B on Si's site with added H near the interface of nitrided SiO2 on 4H-SiC(11-20), 1.9 Å on the 4H-SiC side of interface 1 by TASK (remark: one site in one model; one charge is only metastable; the same calculation in HSE06 missed its lab check) -> trap energy E_T − E_V for the +2/+1 transition, with E_V of 4H-SiC -0.44 eV, trap energy E_T − E_V for the +1/0 transition, with E_V of 4H-SiC -0.73 eV, trap energy E_T − E_V for the 0/-1 transition, with E_V of 4H-SiC 3.34 eV